Computed values

compound	case	theory	remark	barrier to hop into a neighbouring Ta vacancy [eV]
P_Ta in a-TaC	avg. over sites	r²SCAN	not checked against measurements; a learned potential made the glass; some hops don't start from their lowest state; sites were chosen for an easy hop of the host's atom	0.61